DFT results

| compound | symmetry | case | theory | remark | result |
|---|---|---|---|---|---|
| AlHCl₂* → AlCl₂* + H* step on the Al-terminated γ-TiAl(110) slab | - | - | optB88-vdW//rev-vdW-DF2 | this method puts whole depositions too far uphill | reaction energy (each species adsorbed separately) -0.40 eV |
| amorphous HfO₂ film surface with an areal OH density of 6.7/nm² | - | reaction [C4H9S]* + HfI4 → I* + [C4H9S]HfI3 at a full inhibitor layer of butanethiol (bound by BuSH + OH* → C4H9S* + H2O; 3.3 per nm²), less one molecule per cell,, 1.19 nm² cell, gas at 10 Pa | transition-state theory on r2SCAN+rVV10 | not checked against measurements; from a constrained structure, not a true saddle; in the adsorbed product the ligand only bridges to the surface; one patch of a glass that a learned potential made; with estimated vibrations | log10 of the net rate per site in s⁻¹, ignoring competing reactions (150 °C) -0.2; log10 of the net rate per site in s⁻¹, ignoring competing reactions (250 °C) 3.4; log10 of the net rate per site in s⁻¹, ignoring competing reactions (350 °C) 3.8 |
| the reaction CH2CCHCH* → C2H2* + CH2C* on Ir(111) | - | - | optB88-vdW//rev-vdW-DF2 | the same calculation in rev-vdW-DF2 missed its lab check | activation barrier from the adsorbed reactant 1.05 eV |
| amorphous SiO2 with 4.1 OH per nm² | - | reaction Ru(tmm)(CO)3 → Ru(tmm)(CO)2* + CO (Ru(tmm)(CO)3 = tricarbonyl(trimethylenemethane)ruthenium) at a full inhibitor layer of methanesulfonic acid (bound by MeSO3H + OH* → CH3SO3* + H2O; 3.4 per nm²), 1.45 nm² cell | rev-vdW-DF2//r2SCAN+rVV10 | not checked against measurements; one patch of a glass that a learned potential made; the slab has a lower form | reaction energy (from the separated reactants to the adsorbed products) 1.65 eV; reaction energy (from the separated reactants to the separated products) 1.88 eV |
| AlPt | P2₁3 | freestanding 0.84 nm (111) film, 12 atomic layers, unlike faces with the top one Pt-terminated and cut 0.87 Å above the next Al layer | r²SCAN | not checked against measurements | excess energy over the bulk crystal (0 K) 0.432 eV/atom; excess energy per nominal surface area (0 K) 2.02 J/m² |
| hydroxylated β-Ga₂O₃(010) (5.8 terminal and 5.8 bridging OH/nm²) after adsorption of 5.8 HCl/nm² | - | 1.37 nm² cell | r2SCAN+rVV10 | a rebuilt layer, which a real surface needn't reach; from a provisional projection | mean ICOHP of the intact back bonds to Ga before the modification (surface O bonded to 1 H of the added atoms) -5.25 eV; mean ICOHP of the intact back bonds to Ga after the modification (surface O bonded to 1 H of the added atoms) -4.99 eV |
| adsorbed Ca atom on Ca-terminated CaSi(010) (CrB structure) | - | ideal cut, lowest-energy termination | GGA-PBEsol | not checked against measurements | effective formation energy (against the bulk, stoichiometric crystal at 300 °C) 1.70 eV |
| bare monoclinic ZrO2(-111) | - | Hf atom (in C9H24HfN3; bonded to 3 N, and to 3 O of the surface) of the adsorbed product of the step Hf(NEtMe)4 → Hf(NEtMe)3* + NEtMe*, coverage 0.75 per nm² | r2SCAN ΔSCF on r2SCAN+rVV10 geometries | not checked against measurements; the product may have lower forms; less sure for a transition metal in a compound | core-level Hf 4f7/2 binding-energy shift (relative to Hf bonded to 4 N in gaseous Hf(NEtMe)4) 1.04 eV; initial-state part of the Hf 4f7/2 shift (relative to Hf bonded to 4 N in gaseous Hf(NEtMe)4) 1.94 eV; final-state (screening) part of the Hf 4f7/2 shift (relative to Hf bonded to 4 N in gaseous Hf(NEtMe)4) -0.90 eV |